{"formula": "K5CuO2(O2)", "sg": "Cc", "case": "(31-1)-oriented surface", "xc": "r2SCAN+U", "surface energy [J/m^2]": 0.29}
{"formula": "Be2GeSiN4", "sg": "I-42m", "xc": "DD-r2SCANH with spin-orbit coupling", "computed energy gap [eV]": 5.40}
{"formula": "TiSn2O4", "sg": "P42/mbc", "xc": "HSE06", "total magnetic moment per atom [μB per atom]": 0.00}
{"formula": "Ti4TeO11", "sg": "P-1", "xc": "HSE06", "computed minimum direct band gap [eV]": 3.89, "mass per unit volume [g/cm3]": 4.15, "E_compound − E_competing phases [meV per atom]": 1}